DFT results

| formula | space group | system | theory | result |
|---|---|---|---|---|
| C₁₀H₁₀FeN₄O₁₀ | No. 2 | P = 1.5 GPa | optB88-vdW | largest spin moment on one atom 3.574 μB |
| LaIr2Sn2 | I4/mmm | on the lattice of LaIr2Ga2 | r2SCAN meta-GGA | density of states within about 0.2 eV of the Fermi level 0.496 states/eV per atom; shear modulus (Hill average) 66.55 GPa; Young's modulus (Hill average) 183.5 GPa; elastic constant C11 299.0 GPa; elastic constant C12 189.9 GPa; elastic constant C13 241.5 GPa |
| GdNiSb₂ | No. 129 | - | r2SCAN meta-GGA | density of states within about 0.2 eV of the Fermi level 0.573 states/eV per atom; spin polarisation near the Fermi level -13.46 %; largest spin moment on one atom 6.810 μB |
| SbAs₃Se₆ | No. 11 | -1.6% uniaxial strain parallel to [100] | r2SCAN+D3(BJ) | mean electron effective mass 0.25 m_e |
| Ca₂HfGeO₆ | No. 87 | - | DFT (PBEsol) | median energy of the optical transitions 8.547 eV |
| CaLaPt₂Si₄ | No. 38 | - | r2SCAN+rVV10 | computed band gap 0.0 eV |
| CdHgOTe | No. 81 | +1.5% (001) biaxial strain | MACE-MPA-0+D3(BJ) (machine-learned potential) | energy relative to the unstrained cell 0.372 meV/atom; mean in-plane stress, positive in tension 0.168 GPa |
| Cs2PtBi2 | Cmcm | - | r2SCAN meta-GGA | computed band gap 0.7 eV |
| SnAu₂SbBi₂ | No. 8 | - | AM05 | density of states within about 0.2 eV of the Fermi level 0.323 states/eV per atom |
| CaFeNiSi₂ | No. 119 | -2% (001) biaxial strain | r2SCAN meta-GGA | computed band gap 0.0 eV |
| WAl2 | P6422 | at 2 GPa | HSE06 hybrid DFT | computed band gap 0.0 eV |
| cubic double perovskite Sr₂AlNbO₆ | - | -1.5% (001) biaxial strain | DFT (PBEsol) | energy relative to the unstrained cell 6.227 meV/atom; mean in-plane stress, positive in tension -5.728 GPa |